Task: estimate the rev-vdW-DF2//r²SCAN+rVV10 result for the reaction Si-H* + HfCp(NMe2)3 → Si-Hf(C5H5)(NMe2)2* + HNMe2 (HfCp(NMe2)3 = (cyclopentadienyl)tris(dimethylamido)hafnium) on NH₂- and H-passivated Si(100)-(2×1) with one of each on every dimer and the NH₂ groups lined up on a single side of the row (1.18 nm² cell) (remark: r2SCAN+rVV10 missed its lab check on barriers; a lower path may exist).
Answer: energy barrier with respect to the adsorbed state 0.84 eV and ETS − E(separated reactants) 0.18 eV

Q: What does HSE06-D3(BJ)//r²SCAN+rVV10 give for the reaction MoO2(acac)2 → MoO2(acac)* + acac* (MoO2(acac)2 = bis(acetylacetonato)dioxomolybdenum) on amorphous WO₃ with 4.1 OH/nm² (model of the native oxide on W) (1.46 nm² cell) (remark: r2SCAN+rVV10 missed its lab check on barriers; a higher saddle may lie on the way; an approximate top, which may be no true saddle; one patch of a glass that a learned potential made)?
A: The energy barrier with respect to the adsorbed state is 0.75 eV and the ETS − E(separated reactants) is -0.74 eV.

Q: What does optB88-vdW//r²SCAN+rVV10 give for the reaction Mo(PhEt)2 → Mo(PhEt)* + PhEt* (Mo(PhEt)2 = bis(ethylbenzene)molybdenum) on clean Cu(111) surface (1.48 nm² cell) (remark: r2SCAN+rVV10 missed its lab check on barriers; crowded by its periodic images; the adsorbed molecule is an ion; the path was followed in a higher electronic state; the saddle covers only part of the step)?
A: The energy barrier with respect to the adsorbed state is 1.56 eV.

Task: estimate the rev-vdW-DF2//r²SCAN+rVV10 result for the reaction MoO2Br* + H2 → MoHOBr(OH)* on Cu2O(100) with 5.6 bridging OH per nm² (a model of copper's native oxide), carrying the product of O-H* + MoO2Br2 → O-MoO2Br* + HBr (1.43 nm² cell) (remark: not checked against measurements; a lower path may exist; the path was followed in a higher electronic state).
Answer: energy barrier with respect to the adsorbed state 1.52 eV and ETS − E(separated reactants) 1.41 eV

Task: estimate the optB88-vdW//r²SCAN+rVV10 result for the reaction Hf(NMe2)4 → C8H23HfN4* + H* (by C-H scission; Hf(NMe2)4 = tetrakis(dimethylamido)hafnium) at a full inhibitor layer of (dimethylamino)trimethylsilane (bound by SiMe3(NMe2) → SiC5H14N* + ½ H2; 2.2 per nm²) on clean Ru(101̄0) surface (0.92 nm² cell) (remark: not checked against measurements; crowded by its periodic images; its electronic state is in doubt; r2SCAN+rVV10's magnetism here may be an artefact).
Answer: energy barrier with respect to the adsorbed state 0.98 eV

Q: What does HSE06-D3(BJ)//r²SCAN+rVV10 give for the reaction Co(C5H5)* + H2 → CoH(C5H5)* + H* (with that H on an atom that held the fragment) on a-Al₂O₃/O-Co(C₅H₅)* with 7.2 OH nm⁻², formed via O-H* + CoCp2 → O-Co(C₅H₅)* + CpH (1.11 nm² cell) (remark: not checked against measurements; includes a rearrangement of the surface; one patch of a glass that a learned potential made; the precursor's own reaction is doubtful; the reference surface isn't in its lowest form; the slab has a lower form)?
A: The energy barrier with respect to the adsorbed state is 0.31 eV.

Task: estimate the optB88-vdW//r²SCAN+rVV10 result for the reaction Ru(EtCp)* + H2 → RuH* + EtCpH on amorphous TiO2 with 4.1 OH per nm², carrying the product of O-H* + Ru(EtCp)(NC4H4) → O-Ru(EtCp)* + pyrrole (1.46 nm² cell) (remark: not checked against measurements; from a constrained structure, not a true saddle; one patch of a glass that a learned potential made).
Answer: energy barrier with respect to the adsorbed state 1.69 eV and ETS − E(separated reactants) 1.50 eV

Q: What does optB88-vdW//r²SCAN+rVV10 give for the reaction O-H* + MoO2Cl2 → O-MoO2Cl* + HCl on hydroxylated rutile SnO2(110), with 4.7 terminal OH and 4.7 bridging OH per nm² (1.29 nm² cell) (remark: r2SCAN+rVV10 missed its lab check on barriers; sensitive to the slab's thickness)?
A: The energy barrier with respect to the adsorbed state is 0.72 eV and the ETS − E(separated reactants) is -0.14 eV.

Q: What does rev-vdW-DF2//r²SCAN+rVV10 give for the reaction Ru(C5H5)Et(CO)* + H2 → RuHEt(CO)* + CpH on AlN(0001), with NH2 on three in four of the top Al atoms and NH3 on the rest, carrying the product of RuCpEt(CO)2 → Ru(C5H5)Et(CO)* + CO (1.00 nm² cell) (remark: not checked against measurements; the polar slab has an unscreened field; the precursor's own reaction is doubtful)?
A: The energy barrier with respect to the adsorbed state is 0.79 eV, the ETS − E(separated reactants) is 0.69 eV and the ΔEr for non-interacting reactants going to non-interacting products is 1.23 eV.

Q: What does r²SCAN+rVV10 give for the reaction N-H* + Ru(C6H6)(chd) → N-Ru(chd)(C6H6·H)* (Ru(C6H6)(chd) = (benzene)(1,3-cyclohexadiene)ruthenium) on β-Si3N4(0001) with 6.0 OH and 6.0 NH per nm² (1.50 nm² cell) (remark: this method missed its lab check on barriers; a lower path may exist; a structure isn't fully relaxed; other bonds change too; the saddle may be that of another motion; the slab has a lower form)?
A: The energy barrier with respect to the adsorbed state is 3.31 eV and the ETS − E(separated reactants) is 2.54 eV.

Task: estimate the r²SCAN+rVV10 result for the reaction C6H15O3Si* → C6H14O3Si + H* at a full inhibitor layer of trimethoxy(propyl)silane (bound by Si(nPr)(OMe)3 → SiC6H15O3* + ½ H2; 1.8 per nm²) on clean Pt(111) surface (1.67 nm² cell) (remark: this method missed its lab check on layers' densities and losses).
Answer: activation energy (E_act) 0.82 eV, energy of reaction to the adsorbed products 0.35 eV, reaction energy after desorption of the gaseous product 2.05 eV and desorption energy of the gaseous by-product 1.70 eV

Task: estimate the rev-vdW-DF2//r²SCAN+rVV10 result for the reaction C2H5O* + H2O → EtOH + OH* at a full inhibitor layer of ethanol (bound by EtOH + OH* → C2H5O* + H2O; 4.7 per nm²) on amorphous Ta₂O₅ with 4.7 OH per 100 Å² of surface (1.27 nm² cell) (remark: r2SCAN+rVV10 missed its lab check on layers' densities and losses; one patch of a glass that a learned potential made; the slab has a lower form).
Answer: energy barrier with respect to the adsorbed state 0.64 eV, ETS − E(separated reactants) 0.04 eV, reaction energy from the separated reactants to the adsorbed products -0.19 eV, ΔEr for non-interacting reactants going to non-interacting products 0.32 eV and desorption energy of the gaseous by-product 0.51 eV

Task: estimate the HSE06-D3(BJ)//r²SCAN+rVV10 result for the reaction HfCl4 → HfCl3* + Cl* (opening one of the surface's Si-Si bonds) on Si₀.₅Ge₀.₅(100) with Si-OH and Ge-H on every dimer, zigzagging between the two sides of the row (1.22 nm² cell) (remark: r2SCAN+rVV10 missed its lab check on barriers; a lower path may exist; one random arrangement of the alloy).
Answer: energy barrier with respect to the adsorbed state 2.80 eV and ETS − E(separated reactants) 1.44 eV

Q: What does optB88-vdW//r²SCAN+rVV10 give for the reaction C4H10N* → C4H8 + NH2* at a full inhibitor layer of butylamine (bound by BuNH2 → C4H10N* + ½ H2; 5.6 per nm²) on bare TiN(100) (1.78 nm² cell) (remark: r2SCAN+rVV10 missed its lab check on layers' densities and losses)?
A: The activation energy (E_act) is 2.46 eV, the energy of reaction to the adsorbed products is 0.71 eV, the reaction energy after desorption of the gaseous product is 1.29 eV and the desorption energy of the gaseous by-product is 0.58 eV.

Task: estimate the r²SCAN+rVV10 result for the reaction Ru(dmbd)(CO)3 → Ru(dmbd)(CO)2* + CO (Ru(dmbd)(CO)3 = tricarbonyl(2,3-dimethylbutadiene)ruthenium) on SiC (4H polytype, (0001) surface, one OH bound to each top Si) (0.98 nm² cell) (remark: this method missed its lab check on barriers; from a constrained structure, not a true saddle; on the hexagonally stacked one of this polytype's two terraces).
Answer: energy barrier with respect to the adsorbed state 2.04 eV and ETS − E(separated reactants) 1.42 eV

Task: estimate the ωB97M-V//r²SCAN+rVV10 result for the reaction O-H* + Hf(OtBu)4 → O-Hf(OtBu)3* + tBuOH (Hf(OtBu)4 = tetrakis(tert-butoxo)hafnium) at a full inhibitor layer of (dimethylamino)trimethylsilane (bound by SiMe3(NMe2) + H* → SiC3H9* + C2H7N; 2.5 per nm²) on amorphous HfO2 with 6.7 OH per nm² (1.19 nm² cell) (remark: not checked against measurements; a surface atom is drawn up, over an unknown barrier; an unconfirmed saddle; crowded by its periodic images; one patch of a glass that a learned potential made; the top may be a constrained point on the way into the layer).
Answer: energy barrier with respect to the adsorbed state 1.48 eV